Simulation summary

| crystal | case | theory | remark | log10 of the surface reaction rate constant relative to the adsorbed state, k in s⁻¹, T = 250 °C |
|---|---|---|---|---|
| amorphous HfO2 with 6.7 OH/nm² | reaction O-[C3H9Si]* + LaCp3 → O-La(C5H5)2* + [C3H9Si]C5H5 (LaCp3 = tris(cyclopentadienyl)lanthanum) at a full inhibitor layer of (dimethylamino)trimethylsilane (bound by SiMe3(NMe2) + H* → SiC3H9* + C2H7N; 2.5 per nm²), less one molecule per cell,, 1.19 nm² supercell, gas pressure 10 Pa | transition-state theory on optB88-vdW//r²SCAN+rVV10 | not checked against measurements; a spectator ligand has slipped on or left its metal; one patch of a glass that a learned potential made; with estimated vibrations | -10.8 |